First-principles data

- fcc-Rh STGB Σ11(113) (tilt axis [1-10]): DFT-r2SCAN minimum Rh–Rh separation 2.53 Å